* ordered In0.5Al0.5N (P3m1, no. 156): DFT-r2SCAN computed electronic band gap 1.4 eV; vs expt.: In0.5Al0.5N (alloy, wurtzite, P63mc): optical gap = 2.56 eV (film, sputtered on sapphire, degenerate n-type 10^20-10^21 cm-3, Burstein-Moss shifted)
* SnZnSSe (R3m, no. 160), two-dimensional (2D) nanosheet, 2 layers: HSE06@PBE computed electronic band gap 1.9 eV
* (110) inverse Heusler Fe2CoAl surface, 9.9 Å film: optB86b-vdW computed electronic band gap 0.0 eV
* CsFe2SbP (Cmcm): HISS computed electronic band gap 0.0 eV